Simulation summary

ordered Cs0.5Rb0.5O4Br0.5Cl0.5 (R3m) by DFT (PBEsol) → median energy of the optical transitions 10.72 eV